La<sub>2</sub>Ag<sub>3</sub>GaAl<sub>4</sub> [No. 115], Pb<sub>Ga</sub>, 1 out of 4; r2SCAN meta-GGA; substitution energy E<sub>sub</sub> 0.58 eV
Pd<sub>2</sub>AuCu<sub>9</sub> [No. 123], Cd<sub>Cu</sub> (site 2 of 4), 1 out of 36; r2SCAN meta-GGA; substitution energy E<sub>sub</sub> -0.12 eV
Nb<sub>4</sub>AlC<sub>2</sub> [No. 63], Cd<sub>Al</sub>, 1 out of 4; PET-OMAD-S (machine-learned potential); substitution energy E<sub>sub</sub> 1.37 eV
SrAsH [No. 11], Si<sub>As</sub>, 1 out of 16; BEEF-vdW (remark: doubtful: it includes the strain energy of another functional's geometry); substitution energy E<sub>sub</sub> 2.08 eV
Sr<sub>4</sub>SiGe<sub>3</sub> [No. 25], Pb<sub>Ge</sub> (site 3 of 3), 1 out of 12; r2SCAN meta-GGA; substitution energy E<sub>sub</sub> 0.28 eV
PdAgZn<sub>2</sub> [No. 225], Cu<sub>Pd</sub>, 1 out of 8; DFT (PBEsol); substitution energy E<sub>sub</sub> 1.01 eV
Hf<sub>6</sub>InSb [No. 200], Pb<sub>Sb</sub>, 1 out of 4; DFT (PBEsol); substitution energy E<sub>sub</sub> 0.95 eV
Lu<sub>2</sub>Sn<sub>2</sub>O<sub>7</sub> [No. 227], La<sub>Lu</sub>, 1 out of 8; DFT (PBEsol); substitution energy E<sub>sub</sub> -0.06 eV
Hg<sub>3</sub>Zn<sub>2</sub>Te<sub>5</sub> [No. 8], Bi<sub>Te</sub> (site 4 of 5), 1 out of 15; SevenNet-0 (machine-learned potential); substitution energy E<sub>sub</sub> 0.89 eV
Al6PAs5 [C222], Sn substituting for As (site 1 of 3), 1 in 10; PET-OMat-S (machine-learned potential); substitution energy E<sub>sub</sub> 2.34 eV
Tl<sub>2</sub>Pt<sub>2</sub>O<sub>7</sub> [No. 227], In<sub>Tl</sub>, 1 out of 8; WC (remark: doubtful: it includes the strain energy of another functional's geometry); substitution energy E<sub>sub</sub> -2.09 eV
Pb<sub>4</sub>S<sub>3</sub>Se [No. 65], Bi<sub>Pb</sub> (next to 5 S and 1 Se), 1 out of 16; r²SCAN+rVV10; substitution energy E<sub>sub</sub> 1.19 eV
KCuS [Pnma], Pb substituting for Cu, 1 in 8; HSE06 hybrid DFT; substitution energy E<sub>sub</sub> 1.45 eV
Sc2Ir [Fd-3m], W substituting for Sc (6-fold site), 1 in 16; r2SCAN meta-GGA; substitution energy E<sub>sub</sub> 1.06 eV
Ti2TaNbC4 [Pmmm], P substituting for C (next to 2 Ta and 4 Ti), 1 in 16; OFR2 (remark: doubtful: it includes the strain energy of another functional's geometry); substitution energy E<sub>sub</sub> 1.34 eV
BaCoSO [No. 11], Na<sub>Ba</sub>, 1 out of 8; HSE06 hybrid DFT; substitution energy E<sub>sub</sub> 3.34 eV
Hf<sub>2</sub>ZrTiN<sub>4</sub> [No. 123], Nb<sub>Zr</sub>, 1 out of 4; DFT (PBEsol); substitution energy E<sub>sub</sub> 1.30 eV
purple plague (AuAl<sub>2</sub>), Hf<sub>Au</sub>, 1 out of 16; r²SCAN+SOC (remark: doubtful); substitution energy E<sub>sub</sub> 3.58 eV
Pt<sub>3</sub>Ge<sub>2</sub> [No. 63], As<sub>Ge</sub> (7-fold site), 1 out of 12; HSE06 hybrid DFT (remark: doubtful: it includes the strain energy of another functional's geometry); substitution energy E<sub>sub</sub> 0.52 eV
In<sub>5</sub>Ga<sub>3</sub>P<sub>5</sub>Sb<sub>3</sub> [No. 1], Ru<sub>Ga</sub> (site 2 of 3), 1 out of 6; r2SCAN meta-GGA; substitution energy E<sub>sub</sub> 1.81 eV
MnNi<sub>7</sub> [No. 225], Ti<sub>Mn</sub>, 1 out of 4; r2SCAN meta-GGA; substitution energy E<sub>sub</sub> -0.49 eV
ScCoBN [No. 129], In<sub>Sc</sub>, 1 out of 8; r²SCAN+SOC; substitution energy E<sub>sub</sub> 5.05 eV
Nb<sub>3</sub>Te<sub>4</sub> [No. 176], Mo<sub>Nb</sub>, 1 out of 12; r²SCAN+D3(BJ) (remark: doubtful: it includes the strain energy of another functional's geometry); substitution energy E<sub>sub</sub> 0.85 eV
AuCu<sub>5</sub>Zn<sub>2</sub> [No. 55], Ag<sub>Au</sub>, 1 out of 4; r²SCAN+rVV10; substitution energy E<sub>sub</sub> 0.54 eV
Y<sub>5</sub>Ir<sub>3</sub> [No. 193], Ta<sub>Y</sub> (14-fold site), 1 out of 20; MACE-MPA-0 (machine-learned potential); substitution energy E<sub>sub</sub> 0.84 eV
TiSnTaSe6 [P3m1], In substituting for Sn, 1 in 4; r2SCAN meta-GGA (remark: doubtful: it includes the strain energy of another functional's geometry); substitution energy E<sub>sub</sub> 0.00 eV
LaHf<sub>2</sub>Pd<sub>9</sub> [No. 123], vanadium-for-hafnium substitution, 1 out of 4; DFT (PBEsol); substitution energy E<sub>sub</sub> 2.93 eV
LaGa<sub>3</sub> [No. 194], Pb<sub>Ga</sub>, 1 out of 18; r²SCAN+SOC; substitution energy E<sub>sub</sub> 0.67 eV
BaScAgS<sub>2</sub>Se [No. 63], Co<sub>Ag</sub>, 1 out of 6; r²SCAN+rVV10 (remark: doubtful: the run may have ended in a false, metastable or unconverged electronic or spin state); substitution energy E<sub>sub</sub> 0.04 eV
In<sub>3</sub>GaTeSe<sub>3</sub> [No. 8], S<sub>Te</sub> (next to 3 In), 1 out of 6; PET-OMat-S+D3(BJ) (machine-learned potential); substitution energy E<sub>sub</sub> -0.92 eV
B8 MgTe, Sr<sub>Mg</sub>, 1 out of 24; HSE06 hybrid DFT (remark: doubtful: it includes the strain energy of another functional's geometry); substitution energy E<sub>sub</sub> -1.21 eV
Sc<sub>5</sub>Ge<sub>3</sub> [No. 193], Lu<sub>Sc</sub> (8-fold site), 1 out of 20; SOGGA11; substitution energy E<sub>sub</sub> 0.27 eV